Simulation summary

amorphous InZnO_x (In/Zn = 1/1), O atom (bonded to 1 In and 3 Zn at 1.90 to 2.16 Å), undefected host, quenched structure no. 6 by DFT (r2SCAN) (remark: such values missed their lab check; a learned potential made the glass) => quadrupole coupling C_Q of ¹⁷O 3.17 MHz, field-gradient asymmetry η 0.79
a rearranged form of bare β-Si3N4(0001), after adsorbing 4.0 H per nm², 1.50 nm² cell by r2SCAN+rVV10 => highest occupied level of the slab's upper half (relative to vacuum) -5.49 eV, lowest unoccupied level of the slab's upper half (relative to vacuum) -1.67 eV
aminated monoclinic HfO2(001), with 3.8 bridging NH2 and 3.8 bridging OH per nm², then modified (added HCl: 1.9 per nm²), recoil ejection of Cl from the surface, Cl bonded to 2 Hf atoms of the slab and 0.96 Å lower than the highest atom, initial velocity along the outward normal, 1.06 nm² supercell, T = 0 K by r2SCAN+rVV10 on r2SCAN geometries (remark: not checked against measurements) => frozen-atom removal energy (to take neutral Cl far away with every atom frozen) 5.68 eV
zinc blende ZnS, V_Zn-In_Zn, at the global minimum of its migration energy profile by DFT-PBEsol (remark: a rival form or path lies close; not checked against measurements) => lowest principal value of the elastic dipole (positive if it expands the crystal) (charge -1, Fermi level at the valence band top) -1.1 eV, middle principal value of the elastic dipole (positive if it expands the crystal) (charge -1, Fermi level at the valence band top) -0.6 eV, highest principal value of the elastic dipole (positive if it expands the crystal) (charge -1, Fermi level at the valence band top) -0.3 eV
ZB gallium arsenide, point defect Co_Ga, charge -1, spin 3/2, about Td symmetry, nucleus: Co with 4 As at 2.42 Å, part of the defect and with the most spin by PBEsol on HSE06 geometries (remark: transition-metal guests' couplings missed their lab check; the orbital term is left out, and may be large) => isotropic ⁵⁹Co hyperfine coupling a -52.7 MHz, axial ⁵⁹Co hyperfine coupling b (A∥ = a + 2b) 0.00 MHz
wurtzite AlN (P63mc), Hf on Al's site next to Si on Al's site, charge -1, spin 1/2, about Cs symmetry, nucleus: Al with 4 N at 1.86 to 1.89 Å, 3.36 Å from the atom with the most spin, mean of 2 alike by DD-PBE0 on HSE06 geometries => quadrupole coupling eQVzz/h of ²⁷Al -2.08 MHz, net spin on the atom (in its Voronoi cell) 0.007 electrons
Si(100)-(2×1), with one NH2 and one H on each dimer, and every NH2 on the same side of the row, etch step (*Si)2(*SiH)Si(NH2) + HF(g) + H2O(g) → (*Si)(*SiH)SiF(NH2) + *SiH + H2O(g) (HF breaking the Si-Si back bond, with H2O as the proton's relay), 1.18 nm² cell by HSE06-D3(BJ)//r2SCAN+rVV10 (remark: r2SCAN+rVV10 missed its lab check on barriers) => activation barrier (from the adsorbed state) 2.35 eV
GaAl3P4 (P-43m), point defect Sc_Ga, ordered alloy by hybrid DFT (HSE06) => only stable charge 0.00 e